DFT results

With r²SCAN+rVV10, we obtain for a surface C atom (bonded to 3 C, and to O of the adsorbate; 0.1 Å above the adsorbate-free surface's top heavy atom; one of 2 alike) beside reacted acetic acid (split into C2H3O2 (on C) and H (on C)) on bare diamond(100), with symmetric dimers (2×1) (surface concentration Γ = 0.99 nm⁻²) (remark: other products may be lower) a shortest bond length C-C of 1.53 Å, a longest bond length C-C of 1.56 Å and a bond length C-O (to the adsorbate) of 1.45 Å.